Computed values

Formula  Symmetry  System  Functional  Remark  Result  experimental value
Rh2Pd6ZnIn7  P4/mmm  (110) surface  r²SCAN+rVV10  -  vacuum work function 4.7 eV  -
BSe (boron monoselenide)  R3m  -  rev-vdW-DF2  -  magnetic moment per atom 0.0 μ_B/atom  -
Hg2Os2Zr3  I4/mmm  -  r²SCAN  -  ΔHf -0.4 eV atom⁻¹  -
IrSr2LiO6  Cmc21  -  r²SCAN  -  bulk modulus 89 GPa  -
Ta2Hf6BaSb4S24  P-31m  -  r²SCAN  -  ρ_calc 4.35 g cm⁻³; energy relative to competing phases 34 meV per atom; cohesion energy 4.98 eV atom⁻¹  -
GeSi3O  P3  -  DD-RSH-CAM with spin-orbit coupling  -  computed lowest direct band-to-band transition energy minus band gap in DD-RSH-CAM 0.28 eV  -
MoCd8Hg2CuTe8Se4  Cm  -  r²SCANh  -  computed smallest direct band-gap energy Eg,dir 0.81 eV; ρ_calc 6.11 g cm⁻³; energy relative to competing phases 128 meV per atom  -
PdSi2  Pa-3  -  r²SCAN  -  magnetic moment per atom 0.0 μ_B/atom  -
Co2IrPd4  Amm2  -  r²SCAN  -  V/N 14 Å³/atom  -
α-sodium cobalt oxide  -  -  r²SCAN+U  -  ΔHf -1.5 eV atom⁻¹  -
MoTeSe  P-6m2  -  r²SCAN+rVV10  -  modulus of rigidity (G) 31 GPa; modulus of elasticity in tension 75 GPa  -
AlGaS3  R3m  -  HSE  -  computed electronic band gap 3.1 eV  -
Ba3C12O2  P-3m1  -  r²SCAN  -  bulk modulus 89 GPa  -
CuYLaPO2  P63mc  -  r²SCAN  -  ρ_calc 5.92 g cm⁻³; energy relative to competing phases 21 meV per atom; cohesion energy 6.07 eV atom⁻¹  -
K2FeO4 (potassium ferrate)  Pnma  -  r²SCAN+U  -  ΔHf -1.4 eV atom⁻¹  formation enthalpy -1027 kJ/mol
Na2Th8C5N18  R-3m  -  r²SCAN  -  ΔHf -1.3 eV atom⁻¹  -
YN (yttrium nitride)  F-43m  -  r²SCAN  -  magnetic moment per atom 0.0 μ_B/atom  -
Hf3La2O9  P-3c1  -  HSE  -  computed smallest direct band-gap energy Eg,dir 5.69 eV  -
Ba3PtZrS6  C2/c  -  HSE  -  computed smallest direct band-gap energy Eg,dir 2.21 eV  -
SnNi6MgN2  Fm-3m  -  r²SCAN  -  ΔHf -0.1 eV atom⁻¹  -
BaSr5V2O8(AsO4)2  P-1  -  r²SCAN  -  high-frequency dielectric constant 3.38; lowest optical phonon frequency at Γ 25 cm^-1; max. Gamma-point phonon frequency (incl. LO/TO splitting) 942 cm^-1  -
La7Ti8Sb8O45(TeO3)  P1  -  HSE  -  ΔHf -2.6 eV atom⁻¹  -
PNF2  Cmc21  -  r²SCAN+rVV10  -  computed electronic band gap 6.5 eV  -
cubic perovskite AgMgF3  Pm-3m  -  r²SCAN+rVV10  -  V/N 12 Å³/atom  -
CuGdGe24Si32P5H  P1  -  r²SCAN  the magnetic order is undecided  largest atomic magnetic moment 6.83 μB  -
Rb6SbTe5O11F7  P-1  -  r²SCAN+rVV10  -  self-trapping energy EST of a hole 1.38 eV; energy of the self-trapped hole level above the valence band maximum 3.34 eV  -
BeGeN2  Pna21  -  r²SCAN  -  magnetic moment per atom 0.0 μ_B/atom  -
ordered Mg0.5Zn0.5Te  I-42d  -  DD-r²SCANH with spin-orbit coupling  -  computed electronic band gap 3.0 eV  -
Ru3GdKSi2As  P4/nmm  -  r²SCAN  -  ρ_calc 6.01 g cm⁻³; energy relative to competing phases 18 meV per atom; cohesion energy 5.26 eV atom⁻¹; electronic DOS g(EF) 0.40 per eV per atom  -
Sn4Se7  R-3  -  r²SCAN+rVV10  -  bulk modulus 33 GPa  -
TcNaO2  R-3m  -  r²SCAN  the magnetic order is undecided  largest atomic magnetic moment 1.32 μB; μ0M 0.53 T; magnitude of the spin polarisation of the Fermi-level density of states 100 %; E(lowest non-FM order) − E(FM) 1 meV per magnetic atom  -
Ga2MgTe4  I-4  -  DD-r²SCANH with spin-orbit coupling  -  computed electronic band gap 2.1 eV  -